Simulation summary

spinel ZnCr2Se4 | classical Monte Carlo in a field (on HSE06's couplings and r2SCAN's moments) | peak entropy change in 5 T per volume 26.5 mJ/(cm³ K) | peak entropy change in 5 T 4.8 J/(kg K)